gamma-CuTi | TASK (remark: not checked against measurements) | product ρλ of resistivity and mean free path (constant mean free path, along a): 9.97 ×10⁻¹⁶ Ω m² | product ρλ of resistivity and mean free path (constant mean free path, along c): 17.8 ×10⁻¹⁶ Ω m² | product ρλ of resistivity and mean free path (constant mean free path, averaged over directions): 11.7 ×10⁻¹⁶ Ω m²
tetragonal NiZn | DFT-r2SCAN (remark: not checked against measurements) | product ρλ of resistivity and mean free path (constant mean free path, along a): 13.6 ×10⁻¹⁶ Ω m² | product ρλ of resistivity and mean free path (constant mean free path, along c): 6.29 ×10⁻¹⁶ Ω m² | product ρλ of resistivity and mean free path (constant mean free path, averaged over directions): 9.80 ×10⁻¹⁶ Ω m²
Ge2Lu2Mg (space group P4/mbm, tetragonal), cell and coordinates from the r²SCAN meta-GGA | DFT-r2SCAN | product ρλ of resistivity and mean free path (constant mean free path, along a): 41.9 ×10⁻¹⁶ Ω m² | product ρλ of resistivity and mean free path (constant mean free path, along c): 21.8 ×10⁻¹⁶ Ω m² | product ρλ of resistivity and mean free path (constant mean free path, from the conductivity's mean over directions): 32.1 ×10⁻¹⁶ Ω m²
Zr2Ni12P7 (space group P-6), r2SCAN structure | DFT-PBEsol | product ρλ of resistivity and mean free path (constant mean free path, along a): 56.0 ×10⁻¹⁶ Ω m² | product ρλ of resistivity and mean free path (constant mean free path, along c): 24.8 ×10⁻¹⁶ Ω m² | product ρλ of resistivity and mean free path (constant mean free path, from the conductivity's mean over directions): 39.4 ×10⁻¹⁶ Ω m²